Calculated properties

* C26H22N2O10S2 [No. 2]: r²SCAN+rVV10 shifted to the HSE06 gap refractive index at long wavelengths 1.83, electronic permittivity 3.36, refractive index at 589 nm 1.92, birefringence at long wavelengths 0.497, birefringence at 589 nm 0.633, Abbe number 11
* Sr6PbO8 [No. 225]: r2SCAN meta-GGA electron density of states mass 0.42 m_e, effective density of conduction states at 300 K 6.8e+18 per cm³, distance to the next conduction band 2.51 eV, hole mass 5.5 m_e, hole density of states mass 10 m_e, effective density of valence states at 300 K 8.3e+20 per cm³